perovskite BaZrO3 with 1 W for Zr and 1 Ba vacancy in 8 formula units, lowest arrangement found, stress-free, space group R3m, pseudocubic axes a ≤ b ≤ c, single domain at 0 K and fixed strain / r²SCAN+rVV10 with PBEsol's Born charges and ε∞ (remark: this method missed its lab check) / mean static permittivity 44.5 / static permittivity along a 44.5 / static permittivity along b 44.5 / static permittivity along c 44.5
vacancy-compensated Eu-doped Pca2₁ ZrO2, Eu on 6.25% of cation sites and vacancies on 1.56% of O sites, stress-free, one quasi-random Zr30Eu2O63 cell / DFT-LDA / mean static permittivity (at fixed strain) 29.4 / static permittivity along the long axis a (at fixed strain) 21.4 / static permittivity along b (at fixed strain) 27.6 / static permittivity along the polar axis c (at fixed strain) 39.3
polar orthorhombic Hf0.5Zr0.5O2 whose cation sites are 6.25% Gd and 3.12% Ti, with 1.56% of the O sites vacant to compensate, stress-free, one quasi-random Zr15Hf14Gd2TiO63 cell / DFT-LDA / mean static permittivity (at fixed strain) 24.6 / static permittivity along the long axis a (at fixed strain) 20.7 / static permittivity along b (at fixed strain) 25.6 / static permittivity along the polar axis c (at fixed strain) 27.4
vacancy-compensated Ca-doped Pca2₁ Hf0.75Zr0.25O2, Ca on 3.12% of cation sites and vacancies on 1.56% of O sites, stress-free, one quasi-random Hf23Zr8CaO63 cell / r2SCAN meta-GGA / mean static permittivity (at fixed strain) 22.5 / static permittivity along the long axis a (at fixed strain) 19.8 / static permittivity along b (at fixed strain) 23.9 / static permittivity along the polar axis c (at fixed strain) 23.8
tetragonal (P42/nmc) Hf0.5Zr0.5O2 with La on 6.25% of the cation sites and W on 3.12% of the cation sites, stress-free, one quasi-random Zr15Hf14La2WO64 cell / DFT (PBEsol) (remark: the same calculation in r2SCAN+rVV10 missed its lab check; the tetragonal cell is distorted, and is tetragonal only on average) / mean static permittivity (at fixed strain) 40.4 / lowest principal static permittivity (at fixed strain) 25.0 / middle principal static permittivity (at fixed strain) 46.1 / highest principal static permittivity (at fixed strain) 50.2
perovskite-type SrZrO3 in which hafnium replaces 6 of the zirconium atoms in 8 formula units, one quasi-random cell, stress-free, space group P21/m, pseudocubic axes a ≤ b ≤ c, single domain at 0 K and fixed strain / DFT-LDA (remark: the same calculation in r2SCAN+rVV10 missed its lab check) / mean static permittivity 29.0 / static permittivity along a 30.6 / static permittivity along b 28.1 / static permittivity along c 28.3
tetragonal polymorph of HfO2 (P42/nmc) with 12.5% of its cations replaced by La, one cation plane normal to the polar phase's b axis being filled before the adjacent one is started, and 3.12% of its O sites left vacant to balance the charge, stress-free, Hf28La4O62 cell / r2SCAN meta-GGA (remark: the same calculation in r2SCAN+rVV10 missed its lab check; the tetragonal cell is distorted, and is tetragonal only on average) / mean static permittivity (at fixed strain) 30.2 / lowest principal static permittivity (at fixed strain) 27.1 / middle principal static permittivity (at fixed strain) 30.9 / highest principal static permittivity (at fixed strain) 32.6
monoclinic P21/c ZrO2 co-doped with Ga (9.38%) and V (9.38%) on the cation sublattice, stress-free, one quasi-random Zr26Ga3V3O64 cell / HSE06 hybrid DFT / mean static permittivity (at fixed strain) 21.8 / lowest principal static permittivity (at fixed strain) 16.9 / middle principal static permittivity (at fixed strain) 22.9 / highest principal static permittivity (at fixed strain) 25.6